Ga2Al4N3As3 in Cm by PET-OMAD-S (machine-learned potential) => ΔE_f -0.5 eV per atom
LiBa2O6Br in Fm-3m by MACE-MPA-0 (machine-learned potential) => B_0 84 GPa